First-principles data

Within DFT-LDA, Mn2FePb3 in Cmmm (on the lattice of Mn2FeSn3) is found to have a net spin moment of 0.95 μB per atom.

NbVCl₆ in Fm3̄m, No. 225 was studied in MS0, where its net spin moment equals 0.25 μB per atom.

TaNbMn₂Ni₄ in P4/mmm, No. 123 (+1% uniaxial strain along [001]) was studied in TM, where its net spin moment equals 0.64 μB per atom.

GdAu2Pb in Fm-3m was studied in LDA+U, where its net spin moment equals 1.79 μB per atom.

Within SOGGA, Zr₂V₂SSe₇ in P3m1, No. 156 is found to have a net spin moment of 0.14 μB per atom.

Within mBEEF, Ni₂CoAl₃ in P3m1, No. 156 is found to have a net spin moment of 0.30 μB per atom.

Pd3CoPtNi7 in Pmm2 (on the lattice of Fe3CoPtNi7) was studied in DFT (PBEsol), where its net spin moment equals 0.64 μB per atom.

Within DFT (PBEsol), NbMoCo₁₀ in R3̄, No. 148 is found to have a net spin moment of 0.82 μB per atom.